Calculated properties

Crystal & Symmetry & System & Theory & Remark & ΔH_f [eV atom⁻¹] \\
\hline
Ti3MoB4 & #166 & - & r2SCAN & - & -0.5 \\
BaAuGa2 & #63 & - & SOGGA & - & -0.5 \\
dolomite-type Mg0.5Cd0.5CO3 & #148 & - & LDA & doubtful: it includes the strain energy of another functional's geometry & -2.0 \\
Ca3MgS4 & #65 & - & MACE-MPA-0 (machine-learned potential) & - & -2.0 \\
Zr5Cd2C3 & #166 & - & HSE06 & - & -0.8 \\
Fe5Co2Ni5 & C2/m & - & PBEsol & - & 0.0 \\
ZrSn2Te6 & #163 & - & rev-vdW-DF2 & - & -0.3 \\
ZrTi2MoN4 & #160 & - & PET-MAD-S 1.6 (machine-learned potential) & - & -1.5 \\
Fe2Al3Si & Fd-3m & - & PBEsol & - & -0.5 \\
InSbSe3 & #36 & - & SevenNet-l3i5+D3(BJ) (machine-learned potential) & - & -0.4 \\
HgSnSeTe & Amm2 & - & rVV10 & - & -0.1 \\
NiRh2Ge3 & #164 & - & WC & doubtful: it includes the strain energy of another functional's geometry & -0.3 \\
HfCuIr2Co2Al2 & #115 & - & MACE-MPA-0 (machine-learned potential) & - & -0.5 \\
CrPt2In & #123 & - & r2SCAN & - & -0.5 \\
GaAlN2 & P63mc & - & LDA & doubtful: it includes the strain energy of another functional's geometry & -1.2 \\
C4Br2F6Te & #15 & - & r²SCAN+D3(BJ) & - & -0.9 \\
Hf4SnS9Te & #156 & - & HSE06+D3(BJ) & doubtful: it includes the strain energy of another functional's geometry & -1.5 \\
GdIn4 & #11 & - & HSE06 & doubtful: it includes the strain energy of another functional's geometry & -0.3 \\
CoPtNi2Si4 & #38 & Amm2 site ordering, fraction of unlike pairs = 60% & HSE06 & doubtful: it includes the strain energy of another functional's geometry & -0.3 \\
TiCoPtAl & #216 & - & WC & - & -0.8 \\
Co3AlNi4 & #10 & - & HSE06 & doubtful: it includes the strain energy of another functional's geometry & -0.2 \\
AgSn & P6/mmm & - & PBEsol & - & 0.1 \\
GdAu2Ge2 & I4/mmm & - & r2SCAN & doubtful: it includes the strain energy of another functional's geometry & -0.5 \\
Ti4Zr4CN & C2/m & - & PET-OMat-S (machine-learned potential) & - & -0.6 \\